DFT results

rev-vdW-DF2 predicts that solid W(C11H19N2)2(NtBu)Cl2 (C11H19N2 has SMILES CC(C)(C)c1cc(C(C)(C)C)[n-]n1) (molecular crystal, P21/c, Z = 4 per primitive cell, hypothetical packing taken from the Mo analogue, ordered model of a disordered structure) has a density ρ of 1.502 g/cm3 and a lattice parameter along the unique axis of 17.072 Å.

PBEsol predicts that randomly placed Ir atoms on Al sites in Al3Sc (Pm-3m) (12.0 per 100 lattice sites, or 16% of the Al sites) has a calculated density of 5.19 g/cm3 and a relative volume difference from the pristine crystal with the same number of sites (uncertain by 0.5 percentage points or more) of -3.1 %.

rev-vdW-DF2 predicts that solid Re(C7H11)(CO)3 (C7H11 has SMILES C=C(C)[CH-]C(=C)C) (molecular crystal, space group P21/m, 2 formula units per primitive cell, hypothetical packing copied from the Mn analogue) has a density ρ of 2.362 g/cm3, a lattice parameter along the unique axis of 13.396 Å and a lowest optical phonon frequency at q = 0 of 18 cm-1.

r2SCAN+rVV10 predicts that Hf$_{0.25}$Zr$_{0.75}$O$_{2}$ in the tetragonal P42/nmc structure with Al replacing 12.5% of the cations, charge-balanced by vacancies on 3.12% of the O sites (zero stress, one Zr$_{21}$Hf$_{7}$Al$_{4}$O$_{62}$ special quasirandom structure (SQS)) (remark: the tetragonal cell is distorted, and is tetragonal only on average) has a theoretical density of 6.739 g/cm3 and an effective IR-active phonon frequency of 288 cm-1.

r2SCAN+rVV10 gives Hf$_{0.25}$Zr$_{0.75}$O$_{2}$ in the tetragonal P42/nmc structure with La replacing 12.5% of the cations, charge-balanced by vacancies on 3.12% of the O sites (zero stress, one Zr$_{21}$Hf$_{7}$La$_{4}$O$_{62}$ special quasirandom structure (SQS)) (remark: the tetragonal cell is distorted, and is tetragonal only on average) a theoretical density of 7.056 g/cm3 and an effective IR-active phonon frequency of 247 cm-1.

r2SCAN+rVV10 gives tetragonal (P42/nmc) ZrO2 with Sc on 6.25% of the cation sites and Cl on 3.12% of the anion sites (stress-free, one quasi-random Zr30Sc2O62Cl2 cell) (remark: the tetragonal cell is distorted, and is tetragonal only on average) a theoretical density of 5.847 g/cm3 and an effective IR-active phonon frequency of 179 cm-1.

rev-vdW-DF2 predicts that solid Hf2(C6H15NSi)2(NMe2)4 (C6H15NSi has SMILES CC[Si]([N-2])(CC)CC) (molecular crystal, space group P21/c, 2 formula units per primitive cell, hypothetical packing copied from the Ti analogue) has a density ρ of 1.681 g/cm3, a lattice parameter along the unique axis of 12.835 Å and a lowest optical phonon frequency at q = 0 of 24 cm-1.

PBEsol gives fluorine atoms randomly occupying iridium lattice sites in Ir (Fm$\bar{3}$m) (N$_{defects}$/N$_{sites}$ = 5.8/100) (remark: many defects may have changed form on relaxing) a calculated density of 21.6 g/cm3 and a relative volume difference from the pristine crystal with the same number of sites (uncertain by 0.5 percentage points or more) of -0.5 %.